| Crystal | Symmetry | System | Theory | Remark | Suppression of the phonon thermal conductivity at 300 K [%] | Increase in thermal resistivity at 300 K [m K/kW] |
|---|---|---|---|---|---|---|
| diamond-cubic Ge | Fd-3m | point defect Ir_Ge, charge state -1, free-carrier scattering neglected, defect concentration 1 × 10²⁰ cm⁻³ | PBEsol (partly with r2SCAN force constants) + T-matrix and Boltzmann transport | the same calculation in r2SCAN missed its lab check on dopants that give free carriers; rough, as its electronic state depends on the k-points; the host's gap nearly or wholly closes in this functional; the force constants are rough; sensitive to a small gap between the defect's levels | 67 | 41 |